Computed values

PbSi7C3Ge5 [R3m], under an applied pressure of 4 GPa
functional: r²SCAN+SOC
density of states within about 0.4 eV of the Fermi energy: 0.094 states/eV per atom

FeSi5 [I4/mcm], (001) plane strained biaxially by -1%
functional: HSE
density of states within about 0.4 eV of the Fermi energy: 0.342 states/eV per atom
strain energy Es: 2.690 meV atom⁻¹
mean in-plane stress σ∥ (positive = tensile): -3.557 GPa

Pd8Sn2Bi [C2/m], +1.6% uniaxial strain along [100]
functional: BEEF-vdW
density of states within about 0.4 eV of the Fermi energy: 0.447 states/eV per atom

Al2NiCuRh2 [Cmcm]
functional: MVS
density of states within about 0.4 eV of the Fermi energy: 0.545 states/eV per atom

ZnCu2Sc [Pm-3m]
functional: AM05
density of states within about 0.4 eV of the Fermi energy: 0.560 states/eV per atom

SnIr6Ge [P42/mcm]
functional: GGA-PBEsol
density of states within about 0.4 eV of the Fermi energy: 0.686 states/eV per atom
relative energy vs. I-42m ordering: 14.49 meV atom⁻¹

Ag3Au8 [C2/m], (001) plane strained biaxially by +3%
functional: GGA-PBEsol
remark: doubtful: the k-mesh, or the interpolation on it, may be too coarse
density of states within about 0.4 eV of the Fermi energy: 0.267 states/eV per atom

Co6Hf3B3Si2Ge [Fmm2], -2.25% equibiaxial strain in (001), other strain components zero
functional: MVS
density of states within about 0.4 eV of the Fermi energy: 0.499 states/eV per atom

Zn2RuZr3 [P4/mmm]
functional: HSE
remark: doubtful: the average over energy may be far from the value at the Fermi level itself, and can even change the other way
density of states within about 0.4 eV of the Fermi energy: 0.306 states/eV per atom

AlMo [C2/m]
functional: r²SCAN
density of states within about 0.4 eV of the Fermi energy: 0.570 states/eV per atom

PdNbSi [Pnma], (001) plane strained biaxially by +2%
functional: HSE12
density of states within about 0.4 eV of the Fermi energy: 0.364 states/eV per atom
strain energy Es: 11.83 meV atom⁻¹
mean in-plane stress σ∥ (positive = tensile): 6.488 GPa

Al9PdAg5 [R3], (10-10) plane strained biaxially by +1.2%
functional: GGA-PBEsol
density of states within about 0.4 eV of the Fermi energy: 0.288 states/eV per atom
strain energy Es: 2.492 meV atom⁻¹
mean in-plane stress σ∥ (positive = tensile): 1.870 GPa

MnIr [P4/mmm], shear strain of +1.2% between the [110] and [001] directions
functional: rVV10
density of states within about 0.4 eV of the Fermi energy: 1.044 states/eV per atom
strain energy Es: 1.222 meV atom⁻¹
tangential stress: 2.414 GPa

SnPTe3 [Pm], Pm-ordered, unlike-pair fraction 67%
functional: BEEF-vdW
density of states within about 0.4 eV of the Fermi energy: 0.360 states/eV per atom

Al5GaCo6 [Cmmm], (001) plane strained biaxially by +1%
functional: optB88-vdW
density of states within about 0.4 eV of the Fermi energy: 0.527 states/eV per atom

VAu3 [Pm-3m], spins parallel
functional: GGA-PBEsol
density of states within about 0.4 eV of the Fermi energy: 0.998 states/eV per atom
spin polarisation of the electronic states near the Fermi level: 52.39 %
largest atomic spin magnetic moment: 2.503 Bohr magnetons